zirconium dodecaboride (No. 225) by r2SCAN → real permittivity ε′ at 633 nm -0.28, imaginary part of the dielectric function at 633 nm 3.2